Simulation summary

bare (110) face of tungsten, reaction HfCpCl3 → Hf(C5H5)Cl2* + Cl* (HfCpCl3 = trichloro(cyclopentadienyl)hafnium) at a full inhibitor layer of (dimethylamino)trimethylsilane (bound by SiMe3(NMe2) → SiC5H14N* + ½ H2; 2.0 per nm²), less one molecule per cell,, 1.48 nm² supercell, gas pressure 10 Pa
functional: transition-state theory on r2SCAN+rVV10
remark: not checked against measurements; an upper limit; with estimated vibrations
base-10 logarithm of the reactive sticking coefficient, 250 °C: 0.0

the gas-phase reaction SiCl(CH3)3 + cyclo[OSiH2OSiH2OSiH2] → Si(CH3)3(OSiH2OSiH2OSiH2Cl), second reactant: a molecular model of a siloxane ring of three Si; surface modeled: silica
functional: transition-state theory with Eckart tunneling on ωB97M-V//ωB97X-D3(BJ)
remark: not checked against measurements; part of the path wasn't followed, so the barrier may be higher
base-10 logarithm of the high-pressure-limit probability of reaction per collision at 100 °C: -25.7
base-10 logarithm of the high-pressure-limit probability of reaction per collision at 200 °C: -21.5
base-10 logarithm of the high-pressure-limit probability of reaction per collision at 300 °C: -18.7
base-10 logarithm of the high-pressure-limit probability of reaction per collision at 400 °C: -16.8

OH-covered Cu2O(100) (5.6 bridging OH per nm²), a model for native Cu oxide, reaction O-H* + TiCl4 → O-TiCl3* + HCl, 1.43 nm² supercell, gas pressure 10 Pa
functional: transition-state theory on optB88-vdW//r2SCAN+rVV10
remark: r2SCAN+rVV10 missed its lab check on sticking probabilities; with estimated vibrations
base-10 logarithm of the reactive sticking coefficient, 250 °C: 0.0

bare (110) face of molybdenum, reaction MoCl5 → MoCl4* + Cl* at a full inhibitor layer of hexafluoroacetylacetone (enol) (bound by Hhfac → C5HO2F6* + ½ H2; 2.6 per nm²), less one molecule per cell,, 1.54 nm² supercell, gas pressure 10 Pa
functional: transition-state theory on r2SCAN+rVV10
remark: not checked against measurements; an upper limit; with estimated vibrations
base-10 logarithm of the reactive sticking coefficient, 400 °C: 0.0

Si(CH3)3 + SiH3Cl abstraction channel of the gas-phase SiCl(CH3)3 + SiH3 reaction
functional: transition-state theory with Eckart tunneling on ωB97M-V//ωB97X-D3(BJ)
base-10 logarithm of the high-pressure-limit probability of reaction per collision at 100 °C: -17.6
base-10 logarithm of the high-pressure-limit probability of reaction per collision at 200 °C: -14.8
base-10 logarithm of the high-pressure-limit probability of reaction per collision at 300 °C: -12.9
base-10 logarithm of the high-pressure-limit probability of reaction per collision at 400 °C: -11.6

the gas-phase oxidative addition Ru(cod)(CO)2 + H2 → RuH2(cod)(CO)2, cod: 1,5-cyclooctadiene
functional: transition-state theory with Eckart tunneling on ωB97M-V//ωB97X-D3(BJ)
remark: this method missed its lab check on rates; in ωB97M-V at 300 °C it's limited by collisions, so only an upper bound; overstated, as the saddle lies below the reactants; may be far slower at low pressure
base-10 logarithm of the high-pressure-limit probability of reaction per collision at 100 °C: 0.0
base-10 logarithm of the high-pressure-limit probability of reaction per collision at 200 °C: 0.0
base-10 logarithm of the high-pressure-limit probability of reaction per collision at 300 °C: 0.0
base-10 logarithm of the high-pressure-limit probability of reaction per collision at 400 °C: 0.0

amorphous Si2N2O with 1.7 NH2, 3.4 OH and 3.4 NH per nm², reaction O-H* + BCl3 → O-BCl2* + HCl, 1.18 nm² cell, gas at 10 Pa
functional: transition-state theory on HSE06-D3(BJ)//r2SCAN+rVV10
remark: r2SCAN+rVV10 missed its lab check on sticking probabilities; a lower path may exist; a proton moves first, over the path's highest saddle; its edge-sharing tetrahedra may be unusually reactive; one patch of a glass that a learned potential made; the slab has a lower form
base-10 logarithm of the reactive sticking coefficient, 250 °C: 0.0

the gas-phase oxidative addition Rh(acac)(cod) + H2 → RhH2(acac)(cod), acac: acetylacetonate, cod: 1,5-cyclooctadiene
functional: transition-state theory with Eckart tunneling on ωB97M-V//ωB97X-D3(BJ)
remark: this method missed its lab check on rates; may be far slower at low pressure
base-10 logarithm of the high-pressure-limit probability of reaction per collision at 100 °C: -14.3
base-10 logarithm of the high-pressure-limit probability of reaction per collision at 200 °C: -12.0
base-10 logarithm of the high-pressure-limit probability of reaction per collision at 300 °C: -10.5
base-10 logarithm of the high-pressure-limit probability of reaction per collision at 400 °C: -9.4